Formula & Symmetry & System & experiment & Theory & Remark & Result \\
\hline
cubic AlIrW$_6$ & Pm-3, #200 & Sn incorporated on the Al sublattice (Sn$_\text{Al}$), substitution level 1/4 & - & DFT (r2SCAN) & - & energy of substitution 1.65 eV \\
monoclinic I$_2$N$_2$S & P2$_1$/c, #14 & - & - & r²SCAN+D3(BJ) & - & avg. interlayer spacing 3.593 angstrom \\
In2PSb & C2 & (100) surface, 4.4 Å film & - & hybrid DFT (HSE06) & - & calculated band gap E$_g$ 2.09 eV \\
tetragonal Co$_5$NiSe$_8$ & I-4m2, #119 & - & - & hybrid DFT (HSE06) & doubtful: the cells may be in different spin or electronic states, so their differences needn't come from the stated change & mean density of states in a window of roughly ±0.4 eV centred on E$_F$ 0.401 states/eV per atom \\
monoclinic HgS$_3$Zn$_2$ & P2$_1$, #4 & - & - & hybrid DFT (HSE06) & - & cell volume per atom 21.8 Å3/atom \\
cubic AsCuZn & F-43m, #216 & Ga incorporated on the Zn sublattice (Ga$_\text{Zn}$), substitution level 1/8 & - & SevenNet-l3i5 (machine-learned potential) & - & energy of substitution -0.01 eV \\
monoclinic Hg$_2$S$_3$TeZn$_2$ & Pm, #6 & Sb incorporated on the Te sublattice (Sb$_\text{Te}$) (next to 3 Hg and 1 Zn), substitution level 1/4 & - & hybrid DFT (HSE06) & doubtful: it includes the strain energy of another functional's geometry & energy of substitution 1.08 eV \\
Pt$_2$SSe$_3$ & - & neutral S-on-Pt antisite defect (S$_\text{Pt}$) (next to 1 S and 5 Se) in a sheet, 24-atom host supercell, chemical potentials taken from the elemental phases & - & DFT (r2SCAN) & - & E$_f$ 2.60 eV \\
monoclinic In$_2$S$_4$Te & C2/m, #12 & - & - & DFT (LDA) & doubtful: it includes the strain energy of another functional's geometry & alloy formation enthalpy from the C2/m parent compounds In$_2$Te$_5$ and In$_2$S$_5$ -97.54 meV atom⁻¹ \\
monoclinic Ru$_6$Ta$_5$Zr & P2/m, #10 & - & - & rMS-RPBEl & - & calculated band gap E$_g$ 0.00 eV \\
Zr4RhGa & I422 & neutral O interstitial, 24-atom cell & - & BLYP & - & mean density of states in a window of roughly ±0.4 eV centred on E$_F$ 1.049 states/eV per atom \\
(1 1 0)-oriented tetragonal HfMn$_2$Ta surface & P4/mmm, #123 & thickness t = 6.5 Å & - & MACE-MPA-0 (machine-learned potential) & - & γ$_{surf}$ 2.28 J m-2 \\
(11-20)-oriented rhombohedral As$_2$Cs$_4$Zn surface & R-3m, #166 & thickness t = 15.4 Å & - & DFT-PBEsol & - & E$_{vac}$ − E$_{VBM}$ 2.45 eV \\
TiCr2 & - & (10-10) film, about 8 Å thick, with Mo for the outermost Cr & - & hybrid DFT (HSE06) & - & mean density of states in a window of roughly ±0.2 eV centred on E$_F$ 0.667 states/eV per atom \\
(11-20)-oriented rhombohedral BiC$_3$Ti$_4$ surface & R-3m, #166 & thickness t = 7.9 Å & - & r²SCAN+SOC & - & work function Φ 3.66 eV \\
anti-ThCr2Si2-type BiLa$_2$O$_2$ & - & - & - & LAK & - & mean density of states in a window of roughly ±0.4 eV centred on E$_F$ 0.150 states/eV per atom \\
(1 0 1)-oriented tetragonal Au$_2$CaSr$_2$ surface & P4/mbm, #127 & thickness t = 11.8 Å & - & DFT-PBEsol & - & average nearest-neighbor distance 3.026 angstrom; film thickness t from the outermost nuclear positions 10.87 angstrom; shortest interatomic distance d$_{min}$ 2.847 angstrom \\
V2SnO6 & Cm & - & - & DFT-PBEsol & - & formation enthalpy -2.09 eV atom⁻¹ \\
TiTaNb6 & Amm2 & Mn substituting for Nb (site 2 of 4), 1 in 24 & - & PET-OMat-S (machine-learned potential) & - & energy of substitution 0.10 eV \\
(1 1 0)-oriented tetragonal CoRh$_8$ surface & I4/mmm, #139 & thickness t = 11.3 Å & - & r²SCAN+rVV10 & not the ground state & net magnetization 0.62 μB per atom \\
(0 0 1)-oriented tetragonal TaTi surface & P4/nmm, #129 & thickness t = 12.9 Å & - & DFT (LDA) & - & calculated band gap E$_g$ 0.00 eV \\
orthorhombic NaNbO$_3$ (sodium metaniobate) & Pmc2$_1$, #26 & neutral O-site vacancy (V$_\text{O}$) (site 1 of 4), supercell of 40 atoms & - & MS-PBEl & - & calculated energy gap between occupied and unoccupied states 0.000 eV \\
tetragonal Ge$_3$Si$_7$ & I-4m2, #119 & C incorporated on the Ge sublattice (C$_\text{Ge}$) (next to 4 Ge), substitution level 1/9 & Si0.70Ge0.30 (alloy, amorphous): optical gap = 1.5 eV (film, hydrogenated (a-Si1-xGex:H)) & HSEsol & - & calculated maximum gap around the Fermi energy 1.019 eV; calculated energy gap between occupied and unoccupied states 1.019 eV \\
cubic scandium(III) nitride & - & Cd incorporated on the Sc sublattice (Cd$_\text{Sc}$), substitution level 1/27 & - & r²SCAN+SOC & - & energy of substitution 6.61 eV \\
La3Y2Bi4Sb & Imm2 & - & - & DFT-PBEsol & - & formation enthalpy -1.05 eV atom⁻¹ \\
orthorhombic RuN$_2$ (ruthenium dinitride) & Pnnm, #58 & In incorporated on the Ru sublattice (In$_\text{Ru}$), substitution level 1/8 & - & r²SCAN+SOC & - & mean density of states in a window of roughly ±0.4 eV centred on E$_F$ 0.319 states/eV per atom \\
(0 1 0)-oriented monoclinic Ag$_4$PdSn surface & C2/m, #12 & thickness t = 4.3 Å & - & HSE12s & - & work function Φ 4.20 eV \\
(0 1 0)-oriented monoclinic F$_8$Ga$_2$Ti surface & C2/m, #12 & thickness t = 3.4 Å & - & DFT-PBEsol & - & γ$_{surf}$ 0.72 J m-2 \\
SbAs3Te3 & Cm & - & - & optB88-vdW & doubtful: it includes the strain energy of another functional's geometry & alloy formation enthalpy from the R-3m parent compounds Sb$_4$Te$_3$ and As$_4$Te$_3$ 3.169 meV atom⁻¹ \\
Y3NO3 & R-3m & neutral Y vacancy (next to 2 N and 4 O), 28-atom cell & - & PBEsol+SOC & doubtful: the moment doesn't fit the electron count, so bands are partly filled on this k-mesh & net magnetic moment of the simulation cell (spin only) 2.467 μ_B; maximum local spin moment 0.668 μ_B; maximum magnitude of the site-projected orbital moment 0.004 μ_B \\
rhombohedral Mn$_2$SiY & R3m, #160 & neutral Mn-site vacancy (V$_\text{Mn}$) (site 2 of 2), 32-atom host supercell, chemical potentials taken from the elemental phases & - & DFT (r2SCAN) & doubtful & E$_f$ -2.77 eV \\
(0 1 0)-oriented orthorhombic AuCa$_4$N$_2$Sn surface & Amm2, #38 & thickness t = 3.5 Å & - & DFT (r2SCAN) & doubtful: the cells may differ in a second way, such as a distortion that only some of them made, so their differences needn't come from the stated change & γ$_{surf}$ 0.89 J m-2 \\